Calculated properties

Q: What does PBE+D3(BJ) give for SnZrTe$_4$ (P-3m1, #164)?
A: The N(E) within ~0.2 eV of E$_F$ is 0.365 states/eV per atom.

Task: estimate the GGA-PBEsol result for Al$_5$Ag$_3$ (Amm2, #38) (+1.5% [001] uniaxial strain).
Answer: N(E) within ~0.2 eV of E$_F$ 0.342 states/eV per atom and uniaxial stress (+ tensile, − compressive) 0.995 GPa

Task: estimate the DFT-LDA result for MnTe (P63/mmc) (at 3 GPa).
Answer: N(E) within ~0.2 eV of E$_F$ 1.176 states/eV per atom, avg. Fermi velocity v$_F$ 2.458 10⁵ m/s, spin polarization near the Fermi level -22.60 % and maximum local spin moment 1.494 μ_B
In experiments on MnTe (NiAs type, P63/mmc) at ambient pressure, the ordered moment is 5 μB (for Mn).

Task: estimate the GGA-PBE result for PtCu2Al (C2/m) (+2% uniaxial strain along [100], other dimensions held).
Answer: N(E) within ~0.2 eV of E$_F$ 0.304 states/eV per atom, avg. Fermi velocity v$_F$ 8.370 10⁵ m/s, E(ε) − E(0) 3.418 meV per atom and uniaxial stress (+ tensile, − compressive) 4.177 GPa

Q: What does GGA-PBE give for NbAl (P-6m2)?
A: The N(E) within ~0.2 eV of E$_F$ is 0.672 states/eV per atom and the avg. Fermi velocity v$_F$ is 4.800 10⁵ m/s.

Task: estimate the BLYP result for HfMo3N4 (P2/m).
Answer: N(E) within ~0.2 eV of E$_F$ 0.489 states/eV per atom

Q: What does AM05+U give for TlCuBa$_2$O$_5$ (Tl-1201) (remark: doubtful)?
A: The N(E) within ~0.2 eV of E$_F$ is 0.628 states/eV per atom.

Q: What does MS2 give for AlCuAgPt (F-43m, #216)?
A: The N(E) within ~0.2 eV of E$_F$ is 0.309 states/eV per atom and the avg. Fermi velocity v$_F$ is 10.90 10⁵ m/s.

Q: What does GGA-PBE give for HfTiN2 (P4/mmm) (+0.5% biaxial strain in the (100) plane)?
A: The N(E) within ~0.2 eV of E$_F$ is 0.404 states/eV per atom and the avg. Fermi velocity v$_F$ is 7.446 10⁵ m/s.

Q: What does PBE+SOC give for an ultrathin sheet of TiSSe?
A: The N(E) within ~0.2 eV of E$_F$ is 0.210 states/eV per atom.

Task: estimate the vdW-DF result for 3C-Ag (under an applied pressure of 2.5 GPa).
Answer: N(E) within ~0.2 eV of E$_F$ 0.274 states/eV per atom, avg. Fermi velocity v$_F$ 14.19 10⁵ m/s, intraband plasma frequency ω$_p$ (isotropic average) 9.027 eV and orientationally averaged ρλ figure of merit 8.855 10⁻¹⁶ Ω m²
When Ag (Fm-3m) at ambient pressure is measured, the plasma energy is 9.1 eV (Drude model parameter).

Q: What does vdW-DF2 give for CoZrH3 (Cmcm) (spins ferromagnetic)?
A: The N(E) within ~0.2 eV of E$_F$ is 0.330 states/eV per atom and the spin polarization near the Fermi level is -9.04 %.

Q: What does DFT-LDA give for C40 NbSi$_2$ (P6$_2$22, #180)?
A: The N(E) within ~0.2 eV of E$_F$ is 0.388 states/eV per atom.

Q: What does r2SCAN meta-GGA give for NiHfGe$_2$Si$_2$ (C2, #5)?
A: The N(E) within ~0.2 eV of E$_F$ is 0.464 states/eV per atom.

Q: What does r2SCAN meta-GGA give for InAgSe$_2$ (I4$_1$/amd, #141)?
A: The N(E) within ~0.2 eV of E$_F$ is 0.223 states/eV per atom and the relative energy E$_{rel}$ (reference: I-42d structure) is 92.15 meV per atom.

Task: estimate the DFT-LDA result for rock salt TiN.
Answer: N(E) within ~0.2 eV of E$_F$ 0.392 states/eV per atom and avg. Fermi velocity v$_F$ 7.440 10⁵ m/s